Computed values

Q: What does PBEsol (partly with r2SCAN force constants) + T-matrix and Boltzmann transport give for Al on the C site (Al(C)) in 3C-SiC (q = +3, spin moment 2 μB, Al relaxed off-site into an interstitial-vacancy-like configuration, defect density 1e20 cm⁻³, without phonon-carrier scattering) (remark: the same calculation in r2SCAN missed its lab check on dopants that give free carriers; leaves out scattering by the defect's spin or reorientation; may not be converged in the phonon mesh; from a small supercell, whose images affect the defect strongly)?
A: The lattice thermal conductivity at 300 K (with only the defect's mass change) is 411 W/(m K).